| Formula | Space group | Case | observed | Functional | Remark | Result |
|---|---|---|---|---|---|---|
| Sr2NI | R-3m | (10-14) surface | - | r2SCAN+rVV10 | - | surface energy 0.45 J m-2 |
| Nb2MnB2 | P4/mbm | - | - | r2SCAN | - | volume 11.5 A^3/atom |
| In2Sb2Te5 | P-3m1, no. 164 | - | - | r2SCAN+rVV10 | - | ρ 6.50 g cm⁻³; energy relative to the most stable decomposition products 74 meV/atom; cohesive energy 2.78 eV atom⁻¹; DOS at the Fermi level 0.53 per eV per atom |
| stannite Cu2CdSnS4 | I-42m | - | band gap 1.38 eV (tetragonal) | HSE06 | - | calculated minimum direct band gap 1.07 eV |
| monoclinic tungsten trioxide | P21/c, no. 14 | - | - | r2SCAN+U | - | shear modulus 48 GPa; Young's modulus (Y) 104 GPa |
| YZrSn | I4/mmm, no. 139 | - | - | r2SCAN | - | transport spin polarisation Pt (negative for minority spin) 40 %; smallest unscreened plasma frequency for any polarisation direction 2.37 eV; largest principal value of the plasma frequency tensor 3.01 eV; product of bulk resistivity and electron mean free path 25.4 10⁻¹⁶ Ω m²; product of bulk resistivity and mean free path along the most favourable axis 21.8 10⁻¹⁶ Ω m²; resistivity–mean free path product along the least favorable axis 38.4 10⁻¹⁶ Ω m² |
| Ca3AsP2 | P-62m, no. 189 | - | - | HSE06+D3 | - | net magnetic moment μ 0.00 μ_B/atom |
| double perovskite La2MgMnO6 | - | - | - | r2SCAN+U | - | shear modulus 90 GPa; Young's modulus (Y) 227 GPa |
| TiSn7O16 | Immm, no. 71 | - | - | r2SCAN | - | shear modulus 100 GPa; Young's modulus (Y) 259 GPa |
| TmZnAsO | P4/nmm, no. 129 | - | - | HSE06 with spin-orbit coupling where it matters, over all directions | without spin-orbit coupling | conduction-band effective mass 0.35 m₀ |
| CaGaSn | P63/mmc, no. 194 | - | - | rev-vdW-DF2 | - | volume 25.4 A^3/atom |
| L21 Ni2CuSn | - | - | - | r2SCAN | - | heat of formation -0.10 eV atom⁻¹ |
| Na4ZnTeO6 | C2 | - | - | r2SCAN | - | net magnetic moment μ 0.00 μ_B/atom |
| AlGeO3 | P-31m, no. 162 | temperature: 300, mass of: Al, mass: 115.0 | - | Boltzmann equation in r2SCAN, with Al's mass set to 115 | - | wave-like tunneling fraction of the lattice thermal conductivity at room temperature from the Boltzmann transport equation in r2SCAN with the mass of one element altered 1.32 %; Γ_4ph/Γ_total of heat-carrying phonons at room temperature (r2SCAN, BTE, mass of one element changed) 2.3 %; κ-weighted median phonon MFP at room temperature with mass substitution on one element (Boltzmann transport, r2SCAN meta-GGA) 322.8 nm; BTE-calculated LTC along the a axis at room temperature using r2SCAN with one element assigned a different mass 44.15 W/(m·K); phonon thermal conductivity along the b axis at room temperature from r²SCAN Boltzmann transport calculations with the mass of one atomic species modified 44.15 W/(m·K); lattice thermal conductivity along the c axis at room temperature (BTE, r2SCAN, one element's mass modified) 25.41 W/(m·K) |
| ScZrPt6 | P4/mmm | - | - | r2SCAN | - | heat of formation -1.13 eV atom⁻¹ |
| TiCrAs2 (01-11) | P-3m1, no. 164 | - | - | r2SCAN | - | work function 4.11 eV |